Calculated properties

A complex of a tantalum dopant on a hafnium site and an aluminum dopant on a hafnium site in ordered Hf0.5Zr0.5O2 (Pc, No. 7) (polar orthorhombic phase, Hf and Zr in alternate (001) planes, charge +1, spin 1/2, about C1 symmetry, nucleus: O with 1 Al at 1.96 Å, 1 Hf at 2.05 Å and 1 Zr at 2.19 Å, 2.41 Å from the atom with the most spin) was studied in r2SCAN on HSE06 geometries (remark: in a test radical the isotropic part was over 25% off the all-electron value), where its ¹⁷O Fermi contact term equals -38.1 MHz and its A_dip(¹⁷O) (A∥ = A_iso + 2A_dip) equals -29.4 MHz. A complex of an yttrium dopant on an aluminum site and a lanthanum dopant on an aluminum site in α-Al2O3 (charge +2, spin 1, about C1 symmetry, nucleus: O with 4 Al at 1.86 to 1.99 Å, 2.55 Å from the atom with the most spin) was studied in HSE, where its ¹⁷O Fermi contact term equals -2.50 MHz, its A_dip(¹⁷O) (A∥ = A_iso + 2A_dip) equals -3.15 MHz, its ¹⁷O quadrupole coupling constant equals 2.04 MHz, its η equals 0.73, its spin density integrated over the atom's Voronoi cell equals 0.034 electrons and its s contribution to the site's PAW-sphere spin magnetisation equals 0.001 electrons. Within PBEsol on HSE06 geometries, a complex of a niobium dopant on a zirconium site and a carbon dopant on an oxygen site in monoclinic ZrO2 (P21/c, No. 14) (charge -2, spin 1/2, on the O site with 4 Zr at a mean 2.21 Å, about C1 symmetry, nucleus: O with 3 Zr at 2.13 to 2.17 Å and 1 Nb at 2.33 Å, 2.33 Å from the atom with the most spin) is found to have a ¹⁷O Fermi contact term of -1.91 MHz, an A_dip(¹⁷O) (A∥ = A_iso + 2A_dip) of -1.51 MHz, a ¹⁷O quadrupole coupling constant of -0.83 MHz and a spin density integrated over the atom's Voronoi cell of 0.014 electrons. A complex of an yttrium dopant on a hafnium site and a silicon dopant on a hafnium site in monoclinic HfO2 (P21/c, No. 14) (charge 0, spin 1/2, about C1 symmetry, nucleus: O with 3 Hf at 2.12 to 2.16 Å and 1 O at 2.13 Å, with the most spin) was studied in r2SCAN on HSE06 geometries (remark: a lower, rearranged state exists; in a test radical the isotropic part was over 25% off the all-electron value), where its ¹⁷O Fermi contact term equals -97.6 MHz and its A_dip(¹⁷O) (A∥ = A_iso + 2A_dip) equals -79.3 MHz.